Y4Co2InGe4 [C2/m], (201) surface, ending in Y over Ge by r2SCAN => work function φ 3.0 eV
TmAuIn [P6̄2m], (101̄0) surface, terminated by In over Au by r2SCAN => work function φ 4.5 eV
Al₈Ge [I4/mmm], (110) surface, terminated by a half-occupied layer of Al₂Ge over 3 Al by r2SCAN => work function φ 4.4 eV
Sc₃Ru₃As₂P [P6̄2m], (0001) surface, terminated by Ru₃As₂ over Sc₃P by r2SCAN => work function φ 5.1 eV